Calculated properties

According to LDA, AuHf4GeC2 (P-6m2) (ε_biax = +3% in the (0001) plane, all other strains zero) has a mean density of states in a window of roughly ±0.2 eV centred on E_F of 0.475 states/eV per atom.
According to r2SCAN+rVV10, Ni4Nb (R-3m) has a mean density of states in a window of roughly ±0.2 eV centred on E_F of 1.162 states/eV per atom, a spin polarization P close to the Fermi level of -58.86 % and a largest on-site spin moment of 0.829 Bohr magnetons.